DFT results

Task: estimate the BLYP+D3 result for Rb₂Li₂OBr₂ (I4/mmm, #139).
Answer: mean atomic volume 26.9 Å^3/atom

Q: What does r2SCAN+D3(BJ)-ATM give for Rb₂CdCl₂Br₂ (I4/mmm, #139)?
A: The lowest q = 0 optical phonon frequency ν_opt (minus sign if imaginary) is 44.75 cm^-1, the average high-frequency dielectric constant is 2.860, the direction-averaged n(0) is 1.691 and the Δn (ne − no) is 0.011.

Task: estimate the rev-vdW-DF2 result for RbCdSbBr₃Cl₃ (P1, #1) (remark: doubtful: it includes the strain energy of another functional's geometry).
Answer: formation enthalpy -1.26 eV/atom

Q: What does B3LYP give for AgCuIn₂Te₄ (I4̄2m, #121) (+1% biaxial strain in the (001) plane)?
A: The calculated band gap is 0.88 eV.

Q: What does hybrid DFT (HSE06) give for WTaCu₂ (P6̄m2, #187) (on the lattice of TiTaCu2)?
A: The density of states N(E) averaged over approximately EF ± 0.2 eV is 0.620 states/eV per atom and the mean magnitude of the group velocity on the Fermi surface is 5.093 10⁵ m/s.

Task: estimate the PET-OMat-S (machine-learned potential) result for CaLaIrCu (P3m1, #156).
Answer: arithmetic mean of the Voigt and Reuss shear moduli 23.13 GPa, modulus of elasticity (Hill average) 61.67 GPa, elastic constant C11 90.23 GPa, elastic constant C12 45.58 GPa, elastic constant C13 42.68 GPa and elastic constant C33 115.2 GPa

Task: estimate the DFT (r2SCAN) result for HfTi3Ge2C6 (P3m1).
Answer: mean atomic volume 13.2 Å^3/atom

Q: What does DFT (r2SCAN) give for Sc₂InAlN₄ (R3̄m, #166) (+1% uniaxial strain along [0001])?
A: The mean atomic volume is 11.0 Å^3/atom.

Task: estimate the PBEsol+D3(BJ) result for In₂Ga₂Te₅S (Cm, #8) (remark: doubtful: the gap is so narrow that the bands may be inverted).
Answer: directionally averaged hole effective mass (harmonic mean) 0.525 mₑ

Q: What does vdW-DF3-opt1 give for Sn₂PbSi₅ (P4̄2m, #111) (-1.5% uniaxial strain along [001])?
A: The mean atomic volume is 25.7 Å^3/atom.

Task: estimate the DFT (PBEsol) result for ScZr₄TiSi₄ (P4/m, #83).
Answer: bulk modulus B 136 GPa

Task: estimate the r2SCAN+D4 result for Au₃AsTe₄ (I4̄2m, #121) (+2.25% biaxial strain in the (001) plane, other dimensions held).
Answer: density of states N(E) averaged over approximately EF ± 0.2 eV 0.450 states/eV per atom, strain energy Es 11.33 meV/atom and average of the two in-plane principal stresses (tension taken as positive) 2.527 GPa